Computed values

InGaTe5 (100) in I-4, tetragonal, 11.9 Å film by PET-OMat-S (machine-learned potential) (remark: doubtful: the cell isn't fully relaxed) => surface energy σ 0.1 J m⁻²
Ni2Cu3 in C2/m, (001) surface, 12.0 Å film by PBEsol (remark: doubtful: it includes the strain energy of another functional's geometry) => surface energy σ 2.6 J m⁻²